With r2SCAN+rVV10, we obtain for one O2 molecule on free-standing monolayer 1H-MoS2 with a vacancy of one Mo and three of its S neighbours (cut from the upper face) (dissociatively chemisorbed) (remark: the defect has reconstructed, with an atom moved to another site; one such state, which may not be the lowest) a height of its centre of mass above the sheet's mid-plane of 0.06 Å, a COM-to-defect-center distance projected onto the sheet plane of 0.95 Å, a Bader charge of the molecule's atoms together of -1.96 e, a shortest contact distance d_min from O in the molecule to Mo in the sheet of 1.96 Å, a shortest contact distance d_min from O in the molecule to S in the sheet of 1.68 Å and a O-O distance between the molecule's formerly bonded atoms of 3.747 Å.
With r2SCAN+rVV10, we obtain for one HF molecule on free-standing monolayer h-BN with a triangular 16-atom hole (ten B and six N) whose 12 rim atoms are replaced by O (the relaxed defect's two sides differ, and one is called the upper, in its physisorption well on the way out below) a height of its centre of mass above the sheet's mid-plane of -2.02 Å, a COM-to-defect-center distance projected onto the sheet plane of 2.40 Å, an angle between the line from the molecule's F to its H and the normal that points away from the sheet of 151 degrees, a molecular Bader charge of -0.03 e, a shortest contact distance d_min from H in the molecule to O in the sheet of 1.77 Å and a fluorine-hydrogen bond length in the molecule of 0.943 Å.